gas-phase reaction SiH3N(C(CH3)(NCH(CH3)2))(CH(CH3)2) → SiHN(C(CH3)(NCH(CH3)2))(CH(CH3)2) + H2
functional: CCSD(T)//PBE0-D3(BJ)
remark: not checked against measurements
enthalpy of reaction at 298 K: 104.2 kJ mol⁻¹